Formula, System, Functional, Remark, "Binding energy of F relative to interstitial F at 5.4 Å into the amorphous InGa3Zn2O8, positive for bound, EF at the a-InGa3Zn2O8 CBM [eV]"
an O vacancy with added F near the interface of amorphous HfO2 on amorphous InGa3Zn2O8, 2.5 Å into the amorphous InGa3Zn2O8 from interface 1, HSE06, one site in one model; not checked against measurements, 1.54